Computed values

HISS+SOC predicts that Ba2Ca2Ag4As3P in Cm has a computed band gap of 0.7 eV.
GGA-PBEsol gives BeZn₄Se₄Te in Imm2 a bulk modulus of 64 GPa.
r²SCAN gives Sr₂BeAs₂ in Cmc2₁ a volume of 27 Å³/atom.
HSE06 gives GaAlAs₂ in C2/m a computed smallest direct gap of 1.115 eV.
r²SCAN predicts that MgZrRuRh in P4mm has a lattice constant a of 3.216 Å, a lattice constant c of 6.256 Å, a density of 8.199 g/cm³ and a mean distance to the nearest neighbour of 2.739 Å.
mBEEF gives A15 V₃Al (remark: doubtful) a volume of 14 Å³/atom.
MACE-MPA-0 (machine-learned potential) gives Ga₅As₄Sb in Cm (remark: without LO-TO splitting) a highest zone-center phonon of 243 cm-1.
r2SCAN+SOC gives YTe in P4/nmm (on the lattice of ScTe) a density of states within about 0.2 eV of the Fermi level of 0.461 states/eV per atom and a mean Fermi velocity of 5.323 10⁵ m/s.
PBEsol+DMFT predicts that Sc₂TiAlC in P4/mmm has a computed band gap of 0.0 eV.
HSE06 predicts that NaAgCdGeO4 in I-4 has a computed smallest direct gap of 2.347 eV.
MGGAC gives magnesium selenide (MgSe) in P4₂/mnm (pressurized to 3 GPa) a computed smallest direct gap of 4.445 eV. When MgSe (zincblende, F-43m) at ambient pressure is measured, the band gap is 4.0 eV.
MACE-MPA-0 (machine-learned potential) gives GaAl4PSb4 in R3m (+3% biaxial strain in the (0001) plane) a lowest optical phonon at the zone centre (negative if imaginary) of 37.01 cm⁻¹.
BEEF-vdW gives TaZr₂S₅Se in P3m1 a formation energy of -1.2 eV/atom.
SevenNet-0 (machine-learned potential) predicts that SrSnO₂ in Pmmn has a volume of 23 Å³/atom.
r²SCAN predicts that Li₂ClI in I4̄2d has a mean electronic relative permittivity of 2.809, a long-wavelength refractive index (mean over directions) of 1.676 and a birefringence (extraordinary less ordinary index) of 0.007.
r²SCAN predicts that Hf₂ZnN in Cmcm has a formation energy of -1.1 eV/atom.